crystal; system; theory; remark; result
amorphous Ga2O3; "Ga atom (bonded to 5 O; 3.08 Å from the defect) at an O vacancy (charge +2; the missing O was bonded to 3 Ga; nearest metals Ga at 1.7 Å, Ga at 2.1 Å, Ga at 2.8 Å, Ga at 3.1 Å and Ga at 3.6 Å)"; LAK on r2SCAN geometries; "such values missed their lab check; a learned potential made the glass; includes a lasting rearrangement of the glass"; C_Q (e²qQ/h) of ⁷¹Ga 23.1 MHz
amorphous Ga-Zn oxide (Ga:Zn = 1:1); Ga atom (bonded to 4 O at 1.80 to 1.88 Å) (the lower in coupling of 2 such), defect-free, quenched sample 6; HSE06 on r2SCAN geometries; "such values missed their lab check; a learned potential made the glass"; C_Q (e²qQ/h) of ⁷¹Ga -15.4 MHz
a-InGaZnO (In:Ga:Zn = 2:3:1); Ga atom (bonded to 5 O at 1.87 to 2.12 Å), defect-free, quenched sample 4; DFT-r2SCAN; "such values missed their lab check; a learned potential made the glass"; "C_Q (e²qQ/h) of ⁷¹Ga 12.5 MHz; ηQ 0.12"
amorphous Ga-Zn mixed oxide with a molar Ga-to-Zn ratio of 1:2; "Ga atom (neighbours O at 1.83, 1.88 and 1.89 Å; H at 1.62 Å; nearest metal Zn at 2.82 Å; 1.62 Å from the defect) at an O vacancy holding one H (charge -1; as H on metal; the missing O was bonded to 1 Ga and 3 Zn; nearest metals Ga at 1.8 Å, Zn at 2.1 Å, Zn at 2.2 Å, Zn at 2.8 Å and Zn at 3.2 Å)"; DFT-r2SCAN; "such values missed their lab check; a learned potential made the glass; metals trap two of the electrons, and in HSE06 such forms are almost never as stable as charge +1"; "C_Q (e²qQ/h) of ⁷¹Ga 14.1 MHz; ηQ 0.41"
a-InGaZnO (In:Ga:Zn = 1:2:1); "Ga atom (neighbours O at 1.79, 1.85, 1.85 and 2.00 Å; nearest metal Ga at 2.84 Å; 3.05 Å from the defect) at an O vacancy (charge +2; the missing O was bonded to 1 In and 2 Ga; nearest metals Ga at 2.0 Å, In at 2.4 Å, Ga at 3.0 Å, Ga at 3.1 Å and Ga at 3.2 Å)"; DFT-r2SCAN; "such values missed their lab check; a learned potential made the glass"; "C_Q (e²qQ/h) of ⁷¹Ga 32.5 MHz; ηQ 0.60"
a-InGaZnO (In:Ga:Zn = 3:1:2); "Ga atom (bonded to 4 O; 3.53 Å from the defect) at an O vacancy holding one H (charge -1; as H on metal; the missing O was bonded to 1 In and 2 Zn; nearest metals Zn at 1.8 Å, Zn at 2.0 Å, In at 2.1 Å, In at 3.3 Å and Ga at 3.4 Å)"; DFT-r2SCAN; "such values missed their lab check; a learned potential made the glass; it may ionize in a larger cell; metals trap two of the electrons, and in HSE06 such forms are almost never as stable as charge +1"; "C_Q (e²qQ/h) of ⁷¹Ga 12.3 MHz; ηQ 0.82"
a-InGaZnO (In:Ga:Zn = 1:4:1); "Ga atom (bonded to 4 O; 3.77 Å from the defect) at an O vacancy with one H 2.6 Å away (charge -1; as H on metal; the missing O was bonded to 1 In and 2 Ga; the metals nearest to the vacant site are Ga at 1.4 Å, In at 1.9 Å, Ga at 2.1 Å, Zn at 3.1 Å and Ga at 3.4 Å)"; DFT-r2SCAN; "such values missed their lab check; a learned potential made the glass; metals trap two of the electrons, and in HSE06 such forms are almost never as stable as charge +1; the sign means little, as η is near 1"; "C_Q (e²qQ/h) of ⁷¹Ga -19.0 MHz; ηQ 0.92"
amorphous Ga-Zn mixed oxide with a molar Ga-to-Zn ratio of 1:5; "Ga atom (bonded to 4 O; 2.40 Å from the defect) at interstitial H (charge -1; as a hydroxyl; nearest metals Zn at 2.3 Å, Zn at 2.3 Å, Ga at 2.4 Å, Zn at 2.4 Å and Zn at 2.6 Å)"; DFT-r2SCAN; "such values missed their lab check; a learned potential made the glass; it may ionize in a larger cell; metals trap two of the electrons, and in HSE06 such forms are almost never as stable as charge +1"; "C_Q (e²qQ/h) of ⁷¹Ga 13.3 MHz; ηQ 0.64"